- amorphous GaZnO_x (Ga/Zn = 2/1), Zn atom (bonded to 5 O; to 4 O without the defect; 2.62 Å from the defect) (the higher in shift of 2 such) at interstitial H (charge +1; as a hydroxyl; nearest metals Ga at 2.3 Å, Zn at 2.6 Å, Zn at 2.6 Å, Ga at 3.0 Å and Zn at 3.3 Å): r2SCAN meta-GGA (remark: not checked against measurements; a learned potential made the glass; without the cell's charged background, about 0.2 eV higher per unit of positive charge; with the core hole its sign may differ) initial-state Zn 1s binding energy relative to the average for zinc in the defect-free film 0.63 eV, change in the atom's initial-state Zn 1s binding energy on introducing the defect 0.09 eV
- amorphous InZnO_x (In/Zn = 1/2), Zn atom (bonded to 4 O; 3.67 Å from the defect) at an O vacancy holding one H (charge +1; as H on metal; the missing O was bonded to 1 In and 3 Zn; nearest metals Zn at 1.7 Å, Zn at 2.0 Å, Zn at 2.3 Å, In at 2.8 Å and In at 3.1 Å): r2SCAN meta-GGA (remark: not checked against measurements; a learned potential made the glass; includes a lasting rearrangement of the glass; without the cell's charged background, about 0.2 eV higher per unit of positive charge; with the core hole its sign may differ) initial-state Zn 1s binding energy relative to the average for zinc in the defect-free film 0.10 eV, change in the atom's initial-state Zn 1s binding energy on introducing the defect 0.07 eV
- a-InGaZnO (In:Ga:Zn = 2:1:3), Zn atom (bonded to 3 O; to 4 O without the defect; 2.94 Å from the defect) at interstitial H (charge -1; as H on metal; nearest metals Zn at 1.7 Å, In at 1.9 Å, Zn at 2.9 Å, Zn at 3.4 Å and Ga at 3.5 Å): r2SCAN meta-GGA (remark: not checked against measurements; a learned potential made the glass; usually not the lowest form at this charge; includes a lasting rearrangement of the glass; without the cell's charged background, about 0.2 eV higher per unit of positive charge; with the core hole its sign may differ) initial-state Zn 1s binding energy relative to the average for zinc in the defect-free film 0.56 eV, change in the atom's initial-state Zn 1s binding energy on introducing the defect 0.65 eV
- a-InGaZnO (In:Ga:Zn = 1:3:6), Zn atom (bonded to 4 O; 3.07 Å from the defect) at interstitial H (charge +1; as a hydroxyl; nearest metals Zn at 2.3 Å, Zn at 2.4 Å, Ga at 2.5 Å, Zn at 2.6 Å and Ga at 2.7 Å): r2SCAN meta-GGA (remark: not checked against measurements; a learned potential made the glass; without the cell's charged background, about 0.2 eV higher per unit of positive charge; with the core hole its sign may differ) initial-state Zn 1s binding energy relative to the average for zinc in the defect-free film -0.03 eV, change in the atom's initial-state Zn 1s binding energy on introducing the defect 0.14 eV
- amorphous GaZnO_x (Ga/Zn = 1/5), Zn atom (bonded to 4 O; 2.44 Å from the defect) at interstitial H (charge +1; as a hydroxyl; nearest metals Zn at 2.3 Å, Zn at 2.4 Å, Zn at 2.4 Å, Ga at 2.6 Å and Zn at 3.1 Å): r2SCAN meta-GGA (remark: not checked against measurements; a learned potential made the glass; includes a lasting rearrangement of the glass; without the cell's charged background, about 0.2 eV higher per unit of positive charge; with the core hole its sign may differ) initial-state Zn 1s binding energy relative to the average for zinc in the defect-free film -0.10 eV, change in the atom's initial-state Zn 1s binding energy on introducing the defect 0.32 eV
- amorphous GaZnO_x (Ga/Zn = 1/2), Zn atom (bonded to 4 O; 2.21 Å from the defect) at interstitial H (charge -1; as a hydroxyl; nearest metals Zn at 2.2 Å, Zn at 2.4 Å, Zn at 2.4 Å, Zn at 2.5 Å and Zn at 2.6 Å): r2SCAN meta-GGA (remark: not checked against measurements; a learned potential made the glass; metals trap two of the electrons, and in HSE06 such forms are almost never as stable as charge +1; includes a lasting rearrangement of the glass; without the cell's charged background, about 0.2 eV higher per unit of positive charge; with the core hole its sign may differ) initial-state Zn 1s binding energy relative to the average for zinc in the defect-free film 0.07 eV, change in the atom's initial-state Zn 1s binding energy on introducing the defect 0.06 eV
- a-InGaZnO (In:Ga:Zn = 1:1:2), Zn atom (bonded to 4 O; 3.67 Å from the defect) at interstitial H (charge +1; as a hydroxyl; nearest metals Zn at 2.3 Å, Zn at 2.4 Å, Ga at 2.8 Å, Zn at 3.1 Å and Ga at 3.2 Å): r2SCAN meta-GGA (remark: not checked against measurements; a learned potential made the glass; without the cell's charged background, about 0.2 eV higher per unit of positive charge; with the core hole its sign may differ) initial-state Zn 1s binding energy relative to the average for zinc in the defect-free film 0.42 eV, change in the atom's initial-state Zn 1s binding energy on introducing the defect 0.31 eV
- amorphous InZnO_x (In/Zn = 1/1), Zn atom (with a share of the trapped electrons; neighbours O at 1.98 and 1.98 Å; H at 1.67 Å; nearest metal In at 2.57 Å; 1.53 Å from the defect) at an O vacancy with one H 2.0 Å away (charge -1; as H on metal; the missing O was bonded to 3 In and 1 Zn; the metals nearest to the vacant site are Zn at 1.5 Å, In at 2.0 Å, In at 2.3 Å, In at 2.8 Å and In at 3.0 Å): r2SCAN meta-GGA (remark: not checked against measurements; a learned potential made the glass; it may ionize in a larger cell; metals trap two of the electrons, and in HSE06 such forms are almost never as stable as charge +1; without the cell's charged background, about 0.2 eV higher per unit of positive charge; with the core hole its sign may differ) initial-state Zn 1s binding energy relative to the average for zinc in the defect-free film 1.42 eV, change in the atom's initial-state Zn 1s binding energy on introducing the defect 1.22 eV
- a-InGaZnO (In:Ga:Zn = 3:2:1), Zn atom (bonded to 5 O; 3.80 Å from the defect) at an O vacancy with one H 2.8 Å away (charge -1; as H on metal; the missing O was bonded to 4 In; the metals nearest to the vacant site are In at 1.7 Å, In at 2.0 Å, In at 2.2 Å, In at 2.4 Å and Ga at 3.4 Å): r2SCAN meta-GGA (remark: not checked against measurements; a learned potential made the glass; it may ionize in a larger cell; metals trap two of the electrons, and in HSE06 such forms are almost never as stable as charge +1; without the cell's charged background, about 0.2 eV higher per unit of positive charge; with the core hole its sign may differ) initial-state Zn 1s binding energy relative to the average for zinc in the defect-free film -0.02 eV, change in the atom's initial-state Zn 1s binding energy on introducing the defect 0.20 eV